{"compound": "LaRuSi2", "space_group": "Cmcm", "method": "GGA-PBEsol", "compression modulus [GPa]": 124}
{"compound": "CsTl2TaSe4", "space_group": "I-42m", "method": "HSE", "calculated bandgap energy [eV]": 3.0}
{"compound": "Cu4NiSi2S7", "space_group": "C2", "system": "pressure: 6 GPa", "method": "r2SCAN-L", "DOS near EF (about ±0.4 eV) [states/eV per atom]": 0.359, "degree of spin polarisation around EF [%]": -15.50, "largest on-site spin moment [μB]": 1.024}
{"compound": "rock-salt ZrC", "space_group": "Fm-3m", "method": "r²SCAN", "calculated bandgap energy [eV]": 0.0}